[r2SCAN+rVV10 with HSE06 band edges] WC-type MoP(10-11)/cubic CrN(100) (remark: this method failed a lab check: a barrier's change between two metals on one substrate): Schottky barrier Φn = 0.44 eV, Schottky barrier Φp = 1.18 eV
[r2SCAN+rVV10 with HSE06 band edges] hexagonal Ru7B3(10-10)/tetragonal Ba4As2O(001) (remark: this method failed a lab check: a barrier's change between two metals on one substrate): Schottky barrier Φn = 0.08 eV, Schottky barrier Φp = 1.05 eV
[r²SCAN] amorphous Y0.9Hf0.1O1.13N0.28 on GaN (remark: a learned potential made the glass): insulator mass density ρ = 5.277 g cm⁻³, insulator ε∞ = 4.239
[r2SCAN+rVV10 with HSE06 band edges] trigonal La2O3(0001)/monoclinic Zn3Mo2O9(001) interface: VBO (La2O3 relative to Zn3Mo2O9) = 0.32 eV, CBO (La2O3 relative to Zn3Mo2O9) = 1.19 eV
[r2SCAN+rVV10 with HSE06 band edges] hexagonal NaO(10-10)/cubic CaF2(110) interface: VBO (NaO relative to CaF2) = 4.54 eV, CBO (NaO relative to CaF2) = -0.97 eV
[HSE06 with spin–orbit coupling] Ga0.6875Al0.3125As/In0.375Ga0.625As0.5625P0.4375 interface, coherently strained to (110)-oriented GaAs: CBO (In0.375Ga0.625As0.5625P0.4375 relative to Ga0.6875Al0.3125As) = -0.301 eV, VBO (Ga0.6875Al0.3125As relative to In0.375Ga0.625As0.5625P0.4375) = -0.090 eV, calculated energy gap of Ga0.6875Al0.3125As = 1.719 eV, calculated energy gap of In0.375Ga0.625As0.5625P0.4375 = 1.328 eV
[r2SCAN with HSE06 band edges] ZrRh3 on GaSb(110) (remark: this method failed its lab check): Schottky barrier Φn = 0.42 eV, Schottky barrier Φp = 0.12 eV
[HSE06 with spin–orbit coupling] Ge0.875Si0.125/Si0.75Ge0.15625Sn0.09375 interface, coherently strained to (001)-oriented Si0.5Ge0.5: CBO (Si0.75Ge0.15625Sn0.09375 relative to Ge0.875Si0.125) = -0.309 eV, VBO (Ge0.875Si0.125 relative to Si0.75Ge0.15625Sn0.09375) = 0.371 eV, calculated energy gap of Ge0.875Si0.125 = 0.777 eV, calculated energy gap of Si0.75Ge0.15625Sn0.09375 = 0.839 eV
[r2SCAN with HSE06 band edges] film of Nb3Sn on O-terminated diamond(100) (remark: this method failed its lab check): Schottky barrier Φn = 3.27 eV, Schottky barrier Φp = 2.03 eV
[HSE06 with spin–orbit coupling] In0.0625Al0.0625Ga0.875N/Al0.8125In0.1875N interface, coherently strained to (0001)-oriented GaN: CBO (Al0.8125In0.1875N relative to In0.0625Al0.0625Ga0.875N) = 0.422 eV, calculated energy gap of In0.0625Al0.0625Ga0.875N = 3.071 eV, calculated energy gap of Al0.8125In0.1875N = 3.668 eV
[r2SCAN+rVV10] Ir(001) on top of rutile-type SnO2(101): interface distance d_int = 1.54 Å
[r2SCAN with HSE06 band edges] film of LaH2 on InP(110) (remark: this method failed its lab check): Schottky barrier Φn = 0.15 eV, Schottky barrier Φp = 1.18 eV
[a dielectric-dependent hybrid with spin–orbit coupling] β-Ga1.25Al0.75O3/β-Ga1.75Al0.25O3 interface, coherently strained to (010)-oriented β-Ga1.25Al0.75O3: CBO (β-Ga1.75Al0.25O3 relative to β-Ga1.25Al0.75O3) = -0.556 eV, calculated energy gap of β-Ga1.25Al0.75O3 = 5.973 eV, calculated energy gap of β-Ga1.75Al0.25O3 = 5.424 eV
[r2SCAN+rVV10] pyrite-type RuSe2(100) on top of rhombohedral LaCuO2(01-12): work of separation = 0.68 J/m2, shortest distance across the interface = 2.34 Å, potential step due to the interface dipole = 0.90 eV
[r²SCAN] crystalline Ni3Ta gate electrode on a-HfSiO4, with 7 interfacial O atoms per nm² (remark: a learned potential made the glass; this method failed its lab check): effective work function = 4.853 eV
[r²SCAN] Sb_N at the Pt(001)/GaN(0001) interface, at a coverage of 1.42 × 10¹⁴ atoms cm⁻² (remark: a nearly equal site gives another shift; carriers limit the shift; a lone dopant may differ; an idealized interface; this method failed its lab check on Si and Ge): n-type SBH modulation by the interfacial dopant, relative to the undoped contact = -1.00 eV